DFT results

crystal & symmetry & functional & result \\
\hline
MgGeBi$_2$ & No. 156 & r2SCAN+rVV10 & density 7.16 g/cm³; E$_{hull}$ (compound itself excluded from the hull) 113 meV atom⁻¹; cohesive energy of the solid 2.76 eV atom⁻¹; N(E$_F$) 0.13 per eV per atom \\
Li$_9$Be$_2$As$_2$O$_2$Cl$_3$ & No. 139 & SCAN & density 2.60 g/cm³ \\
PtAlNbO$_6$ & No. 149 & r2SCAN meta-GGA & theoretical smallest valence-to-conduction band separation at the same k-point 2.40 eV \\
Ni$_2$CuSi$_2$ & No. 11 & r2SCAN meta-GGA & volume per atom 11.5 Å3/atom \\
Cd$_4$TeSe$_3$ & No. 160 & r2SCAN+rVV10 & volume per atom 29.9 Å3/atom \\
Bi4TeS5 & Pnma & r2SCAN+rVV10 & magnetic moment 0.00 Bohr magnetons per atom \\
In$_3$As$_5$F$_{12}$ & No. 9 & r2SCAN+rVV10 & density 4.43 g/cm³; E$_{hull}$ (compound itself excluded from the hull) 147 meV atom⁻¹; cohesive energy of the solid 3.71 eV atom⁻¹ \\
CeY2Fe9 & R-3m & r2SCAN meta-GGA & magnetic moment 1.53 Bohr magnetons per atom \\
AlWO5 & P21/c & r2SCAN+rVV10 & largest atom-resolved magnetic moment 0.56 μB; net magnetization 0.00 T; min(E$_{non}$-FM) − E$_{FM}$ -5 meV per magnetic atom \\
Ge$_3$As$_2$Se$_3$ & No. 3 & r2SCAN+rVV10 & volume per atom 26.5 Å3/atom \\
AgMn2AlTe4 & C2 & r2SCAN+rVV10 & largest atom-resolved magnetic moment 4.18 μB; net magnetization 0.00 T; min(E$_{non}$-FM) − E$_{FM}$ -373 meV per magnetic atom \\
NiMnS2 & P3m1 & r2SCAN+rVV10 & density 4.28 g/cm³; E$_{hull}$ (compound itself excluded from the hull) 121 meV atom⁻¹; cohesive energy of the solid 4.32 eV atom⁻¹ \\